Simulation summary

Task: estimate the DFT-r2SCAN result for OsCd₂H₆ in No. 225.
Answer: m*_DOS (electrons) 1.5 m_e, 300 K effective density of conduction-band states NC 4.6e+19 per cm³, E_CB2 − E_CB1 1.69 eV, effective mass of a hole (m*h) 3.7 m_e, valence band DOS mass 26 m_e and effective valence band density of states (300 K) 3.4e+21 per cm³

Task: estimate the DFT-r2SCAN result for Ta₄AuAlC₂ in No. 187.
Answer: DOS at EF 0.33 per eV per atom

Q: What does DFT-r2SCAN give for ErNi₃Al₉ in No. 155?
A: The average atomic basin volume of erbium from Bader analysis is 15.8 Å³, the average atomic basin volume of nickel from Bader analysis is 29.5 Å³ and the average atomic basin volume of aluminum from Bader analysis is 10.9 Å³.

Task: estimate the r2SCAN+U result for Pu(BF₄)₃ in No. 176.
Answer: magnitude of the spin contribution to the plutonium magnetic moment in the presence of SOC 4.37 Bohr magnetons and total spin moment (SOC included) 4.85 μB per formula unit

Q: What does r2SCAN+rVV10 shifted to the HSE06 gap give for PaHfSe₄ in No. 12?
A: The calculated offset of the absorption onset above the band gap is 0.03 eV, the direct absorption edge (α = 10 μm⁻¹) is 1.69 eV, the absorption coefficient at 589 nm from direct transitions is 3.5 per μm and the photovoltaic efficiency limit of a 0.5 μm film from direct optical transitions is 29.7 %.

Q: What does DFT-r2SCAN give for Ba₂MgIn₇ in No. 115?
A: The formation energy is -0.51 eV/atom.

Task: estimate the DFT-HSE06 result for SrSnV₂O₈ in No. 164.
Answer: calculated band-gap energy 4.83 eV

Q: What does DFT-r2SCAN give for LaAu₂Ge₂ in No. 139?
A: The σ_abs/V for a small spherical nanoparticle in water at λ = 400–700 nm is 14 μm²/μm³ and the σ_abs/V for a small spherical nanoparticle in water at λ = 700–1350 nm is 6.3 μm²/μm³.

Q: What does DFT-r2SCAN give for TiCr2 in Fd-3m?
A: The occupation n_3d per Ti atom is 2.8, the occupied Ti 3d band center relative to the Fermi level is -1.38 eV, the occupation n_3d per Cr atom is 5.2 and the occupied Cr 3d band center relative to the Fermi level is -1.78 eV.

Task: estimate the r2SCAN+rVV10 result for FrPaS₃ in No. 221.
Answer: formation energy -1.81 eV/atom

Q: What does DFT-r2SCAN give for BaSn5 in Immm?
A: The calculated SOC-corrected band gap is 0.00 eV.
In the lab, BaSn5 (hP6-BaSn5 type, P6/mmm) shows a band gap of 0 eV (a metal, no gap).

Q: What does DFT-r2SCAN give for Ca₃Ir₇B₂ in No. 166?
A: The intraband plasma frequency is 2.37 eV, the square root of the mean-square Fermi velocity is 2.43 ×10⁵ m/s, the electrical resistivity times electron MFP is 23.9 ×10⁻¹⁶ Ω m², the minimum unscreened plasma frequency is 2.22 eV, the largest intraband plasma frequency is 2.45 eV and the figure of merit ρλ along the optimal transport axis is 23.1 ×10⁻¹⁶ Ω m².

Q: What does DFT-r2SCAN give for Fe₃Sn₄ in No. 12?
A: The volume per atom is 19.1 A^3/atom.

Q: What does DFT-r2SCAN give for MgTiNi₂Sn₂ in No. 160?
A: The volume per atom is 18.0 A^3/atom.

Task: estimate the r2SCAN+rVV10 result for La₅YBi₆ in No. 12.
Answer: formation energy -1.27 eV/atom

Q: What does DFT-r2SCAN give for CeSc₂WO₈ in No. 65?
A: The Vzz(Ce) is 27.5 ×10²¹ V/m², the η of the EFG at Ce is 0.27, the Vzz(Sc) is 2.37 ×10²¹ V/m², the η of the EFG at Sc is 0.89, the absolute value of the nuclear quadrupole coupling constant of scandium is 12.6 MHz and the highest ν_NQR(Sc) is 2.47 MHz.

Task: estimate the r2SCAN+U result for NiPdAlF6 in C2/c.
Answer: band gap pressure coefficient -14.4 meV/GPa, calculated band gap volume deformation potential 0.76 eV, calculated dE_g^dir/d ln V 0.62 eV, normalized volume derivative of the magnetic moment, (V/M)(dM/dV) 0.06 and B 52.9 GPa

Task: estimate the DFT-r2SCAN result for Ca4(CN2)N2 in Pnma.
Answer: C44 26.1 GPa, C55 35.8 GPa and C66 23.9 GPa

Q: What does DFT-r2SCAN give for LaZr₃N₄ in No. 194?
A: The ρλ product along the least favorable axis is 14.6 ×10⁻¹⁶ Ω m².

Task: estimate the r2SCAN+rVV10 result for K₂BaMgSb₂ in No. 26.
Answer: energy above hull (E_hull) 16 meV per atom, cohesive energy 2.78 eV/atom, ρ_calc 3.78 g cm⁻³ and DFT+SOC formation energy -0.870 eV/atom

Q: What does DFT-r2SCAN give for Zr₃Co₂Ge₄ in No. 12?
A: The DOS at EF is 0.26 per eV per atom.

Task: estimate the DFT-r2SCAN result for Sr₂AgAu₄Ge₃ in No. 115.
Answer: ρλ product along the least favorable axis 28.3 ×10⁻¹⁶ Ω m²

Task: estimate the DFT-r2SCAN result for LaIr₆Ge₄ in No. 187.
Answer: compression modulus 227 GPa

Q: What does r2SCAN+rVV10 give for CsRb₂Au₃P₂ in No. 166?
A: The Vzz(Cs) is -8.71 ×10²¹ V/m², the η of the EFG at Cs is 0.00, the absolute value of the nuclear quadrupole coupling constant of cesium is 0.722 MHz, the highest ν_NQR(Cs) is 0.155 MHz, the Vzz(Rb) is 0.67 ×10²¹ V/m² and the η of the EFG at Rb is 0.00.